Calculated properties

RPBE ΔSCF on r2SCAN+rVV10 geometries predicts that a surface Ta atom (bonded to 10 Ta, and to N and 2 F of the adsorbate; 0.2 Å above the adsorbate-free surface's top heavy atom) beside reacted NF3 (split into N (on Ta) and 3 × F (on Ta)) on clean Ta(110) (coverage 0.81 per nm²) (remark: its lab check passed, but had no case like this; other products may be lower) has an EB(Ta 4f7/2) (EF = 0, calibrated to one experimental line) of 22.68 eV and a Ta 4f7/2 chemical shift referenced to the substrate's own Ta 4f7/2 line of 1.12 eV.